DFT (PBEsol) predicts that Ca2LuRuO6 in C2/m has a ΔEf of -2.54 eV per atom.

GAM predicts that monoclinic ordered Ag2Sn0.5Si0.5S3 in Cm (remark: doubtful: it includes the strain energy of another functional's geometry) has a ΔEf of -0.24 eV per atom.